Computed values

[B3LYP-D4/C-PCM with no outer waters] TeO(H₃SiO₄)₂(OH)₃⁻ (aq), octahedral, singlet, ligand bound by 2 O, protonated at O ×6; ligand, in any protonation state: silicate: length of the shortest bond between Te and the ligand's O = 1.984 Å, longest Te–O_L bond length = 1.999 Å, d(Te–O_oxo) = 1.878 Å, minimum Te–OH bond distance = 1.979 Å, maximum Te–OH bond distance = 1.991 Å